Computed values

- rhombohedral In2Ga3N4Sb (R3m, #160): PET-MAD-S 1.6 (machine-learned potential) frequency of the lowest Γ-point optical mode (negative values denote imaginary frequencies) 31.25 cm-1